Simulation summary

Compound  Symmetry  System  Theory  Remark  Result
TiSnS2Se2  P3m1  P substituting for Se (site 3 of 4), 1 in 16  r2SCAN+D3(BJ)  -  unit-cell parameter a 3.610 Å; unit-cell edge length c 24.16 Å; average bond length at the dopant site (3 nearest neighbors) 2.570 Å; ΔV/V (per-atom volumes) -0.519 %
monoclinic Hg₆CdTe₇  Cm  tellurium-site arsenic (site 6 of 7), 1 out of 21  DFT-r2SCAN  -  unit-cell parameter a 8.027 Å; cell parameter along the b axis 4.631 Å; unit-cell edge length c 26.51 Å; average bond length at the dopant site (4 nearest neighbors) 2.583 Å; ΔV/V (per-atom volumes) -1.274 %
hexagonal Bi₂Si₃O₉  P6₃/m  bismuth-site erbium, 1 out of 4  DFT-PBEsol  -  unit-cell parameter a 6.704 Å; unit-cell edge length c 9.752 Å; average bond length at the dopant site (3 nearest neighbors) 2.158 Å; ΔV/V (per-atom volumes) -1.321 %
tetragonal Co₂IrNb  P4/mmm  -  DFT-r2SCAN  -  unit-cell parameter a 3.730 Å; unit-cell edge length c 3.692 Å
orthorhombic SnAlAgSe₄  Imma  -  DFT-r2SCAN  -  unit-cell parameter a 7.708 Å; cell parameter along the b axis 7.958 Å; unit-cell edge length c 11.01 Å
delafossite InCuO₂  -  indium-site zirconium, 1 out of 7  DFT-r2SCAN  -  unit-cell parameter a 3.333 Å; unit-cell edge length c 17.42 Å; average bond length at the dopant site (6 nearest neighbors) 2.128 Å; ΔV/V (per-atom volumes) 1.575 %
SrCaNi3  P3m1  -  DFT-r2SCAN  -  unit-cell parameter a 4.032 Å; unit-cell edge length c 8.369 Å; ρ 4.280 g cm⁻³; ⟨dNN⟩ 2.495 Å; closest atom–atom distance 2.353 Å
rhombohedral ScYSb₂  R-3m  yttrium-site barium, 1 out of 7  DFT-r2SCAN  -  unit-cell parameter a 4.316 Å; unit-cell edge length c 21.15 Å; average bond length at the dopant site (6 nearest neighbors) 3.286 Å; ΔV/V (per-atom volumes) 2.866 %
β1-Ni₃Si  -  silicon-site titanium, 1 out of 8  DFT-r2SCAN  -  unit-cell parameter a 3.478 Å; average bond length at the dopant site (12 nearest neighbors) 2.494 Å; ΔV/V (per-atom volumes) 1.168 %
La2AlSi2  P4/mbm  -  DFT-r2SCAN  -  unit-cell parameter a 7.132 Å; unit-cell edge length c 4.647 Å
MgCd2STe2  Cm  Sb substituting for Te (next to 2 Cd and 2 Mg), 1 in 12  DFT-r2SCAN  -  unit-cell parameter a 14.80 Å; cell parameter along the b axis 4.375 Å; unit-cell edge length c 6.346 Å; average bond length at the dopant site (4 nearest neighbors) 2.778 Å; ΔV/V (per-atom volumes) -0.059 %
tetragonal Au₂SiTe₄  I-42m  -  DFT-r2SCAN  -  unit-cell parameter a 5.927 Å; unit-cell edge length c 12.06 Å; ρ 7.311 g cm⁻³; ⟨dNN⟩ 2.587 Å; closest atom–atom distance 2.541 Å
wurtzite-stannite SnZnCu₂S₄  -  tin-site vanadium, 1 out of 4  DFT-HSE06  -  unit-cell parameter a 7.619 Å; cell parameter along the b axis 6.624 Å; unit-cell edge length c 6.303 Å; average bond length at the dopant site (4 nearest neighbors) 2.244 Å; ΔV/V (per-atom volumes) -1.734 %
rhombohedral ordered In₀.₂₅Ga₀.₇₅Sb  R3m  -  DFT-PBEsol  -  unit-cell parameter a 4.395 Å; unit-cell edge length c 86.20 Å
trigonal IrZr₆Te₂  P31m  -  DFT-r2SCAN  -  unit-cell parameter a 7.826 Å; unit-cell edge length c 3.692 Å
triclinic Al₂CuTi  P1  -  DFT-r2SCAN  -  unit-cell parameter a 2.790 Å; cell parameter along the b axis 2.790 Å; unit-cell edge length c 9.035 Å
Ca2SnO4  Pbam  Pt substituting for Sn, 1 in 4  DFT-r2SCAN  -  unit-cell parameter a 5.739 Å; cell parameter along the b axis 9.669 Å; unit-cell edge length c 3.253 Å; average bond length at the dopant site (6 nearest neighbors) 2.066 Å; ΔV/V (per-atom volumes) -0.964 %
rhombohedral BiGaS₂  R-3m  -  DFT-r2SCAN  -  unit-cell parameter a 4.073 Å; unit-cell edge length c 19.86 Å; ρ 5.984 g cm⁻³; ⟨dNN⟩ 2.866 Å; mean Bi–neighbor distance (6 nearest neighbors) 2.856 Å
trigonal Ga₂Cu₂ScY  P-3m1  scandium-site tantalum, 1 out of 6  DFT-r2SCAN  -  unit-cell parameter a 4.245 Å; unit-cell edge length c 6.777 Å; average bond length at the dopant site (12 nearest neighbors) 2.805 Å; ΔV/V (per-atom volumes) -0.889 %
Cu2Ga2STe3  C2  Ag substituting for Cu, 1 in 8  DFT-r2SCAN  -  unit-cell parameter a 12.97 Å; cell parameter along the b axis 5.910 Å; unit-cell edge length c 5.882 Å; average bond length at the dopant site (4 nearest neighbors) 2.678 Å; ΔV/V (per-atom volumes) 1.579 %
tetragonal TiWO₄  I-4m2  oxygen-site fluorine (next to 2 Ti and 1 W), with 12.5% fluorine  DFT-r2SCAN  -  unit-cell parameter a 3.927 Å; unit-cell edge length c 8.625 Å; average bond length at the dopant site (3 nearest neighbors) 2.137 Å; ΔV/V (per-atom volumes) 1.415 %
hexagonal LiNaTe  P-62m  tellurium-site bismuth (next to 6 Li and 3 Na), with 5.56% bismuth  DFT-r2SCAN  -  unit-cell parameter a 7.475 Å; unit-cell edge length c 4.590 Å; average bond length at the dopant site (9 nearest neighbors) 3.079 Å; ΔV/V (per-atom volumes) 0.350 %
tetragonal ordered Cd₀.₈Zn₀.₂S  I-4  sulfur-site bromine (next to 4 Cd), 1 out of 15  DFT-r2SCAN  -  unit-cell parameter a 9.212 Å; unit-cell edge length c 5.843 Å; average bond length at the dopant site (4 nearest neighbors) 2.855 Å; ΔV/V (per-atom volumes) 2.715 %
WAlO4  Cmmm  Sc substituting for W, 1 in 4  DFT-r2SCAN  -  unit-cell parameter a 6.359 Å; cell parameter along the b axis 6.528 Å; unit-cell edge length c 2.943 Å; average bond length at the dopant site (6 nearest neighbors) 2.068 Å; ΔV/V (per-atom volumes) 2.471 %
2H-NbS₂  P6₃/mmc  niobium-site cerium, with 25% cerium  r2SCAN+D3(BJ)  -  unit-cell parameter a 3.434 Å; unit-cell edge length c 12.09 Å; average bond length at the dopant site (6 nearest neighbors) 2.653 Å; ΔV/V (per-atom volumes) 7.397 %
GeBi4Te7  P-3m1  Ca substituting for Bi (site 2 of 2), 1 in 12  r2SCAN+rVV10  -  unit-cell parameter a 4.355 Å; unit-cell edge length c 24.16 Å; average bond length at the dopant site (6 nearest neighbors) 3.155 Å; ΔV/V (per-atom volumes) -0.738 %
tetragonal GaTa₄P  P4/mcc  -  DFT-r2SCAN  -  unit-cell parameter a 6.141 Å; unit-cell edge length c 5.126 Å
monoclinic Y₆SiSe₃S₂  C2/m  -  DFT-r2SCAN  -  unit-cell parameter a 6.953 Å; cell parameter along the b axis 12.04 Å; unit-cell edge length c 7.066 Å; ρ 5.125 g cm⁻³; ⟨dNN⟩ 2.806 Å; β angle of the conventional unit cell 109.1 degrees
tetragonal GaZn₂Ir₄Mg  P4/mmm  gallium-site germanium, 1 out of 4  DFT-r2SCAN  -  unit-cell parameter a 4.272 Å; unit-cell edge length c 6.065 Å; average bond length at the dopant site (8 nearest neighbors) 2.570 Å; ΔV/V (per-atom volumes) -0.006 %
A15 AuV₃  -  vanadium-site zirconium, 1 out of 24  DFT-r2SCAN  doubtful  unit-cell parameter a 4.903 Å; average bond length at the dopant site (14 nearest neighbors) 2.916 Å; ΔV/V (per-atom volumes) 3.935 %
trigonal InPd₃Hf₂  P-3m1  indium-site cadmium, 1 out of 6  DFT-r2SCAN  -  unit-cell parameter a 4.644 Å; unit-cell edge length c 11.47 Å; average bond length at the dopant site (14 nearest neighbors) 3.050 Å; ΔV/V (per-atom volumes) -0.186 %
rhombohedral Al₉LaCa₂  R-3m  calcium-site magnesium, 1 out of 8  DFT-r2SCAN  -  unit-cell parameter a 5.640 Å; unit-cell edge length c 26.59 Å; average bond length at the dopant site (16 nearest neighbors) 3.326 Å; ΔV/V (per-atom volumes) -0.729 %